Hf4SSe7 in P3m1, no. 156 / rVV10 / second-order elastic constant C13: 11.28 GPa / second-order elastic constant C33: 43.17 GPa / second-order elastic constant C44: 10.99 GPa / VRH Poisson's ratio: 0.234
Ru2ZrSb in P4/mmm, no. 123 / DFT-PBEsol / second-order elastic constant C13: 159.0 GPa / second-order elastic constant C33: 318.9 GPa / second-order elastic constant C44: 71.41 GPa / orientationally averaged unscreened plasma frequency: 3.679 eV / bare in-plane plasma frequency ω_p,ab: 2.792 eV / ω_p ∥ c: 5.002 eV
AuZr in P4/nmm, no. 129 / DFT-r2SCAN / second-order elastic constant C13: 107.6 GPa / second-order elastic constant C33: 206.9 GPa / second-order elastic constant C44: 73.87 GPa / VRH Poisson's ratio: 0.308 / v_L (polycrystal): 4.261 km s⁻¹ / polycrystalline transverse sound velocity: 2.246 km s⁻¹
CaB2HfO6 in R-3c, no. 167 / DFT-PBEsol / second-order elastic constant C13: 76.29 GPa / second-order elastic constant C33: 151.8 GPa / second-order elastic constant C44: 27.80 GPa / VRH Poisson's ratio: 0.327 / v_L (polycrystal): 6.069 km s⁻¹ / polycrystalline transverse sound velocity: 3.080 km s⁻¹